Calculated properties

compound & method & remark & Γex per path for step descent at 25 °C [s⁻¹] \\
\hline
individual Ni adatom at the Cu(111) B-step with triangular microfacets & transition-state theory on PBEsol with r2SCAN+rVV10's prefactor & the same calculation in r2SCAN+rVV10 missed its lab check on barriers; the prefactor is assumed, and may be tenfold off & 5.4e+10 \\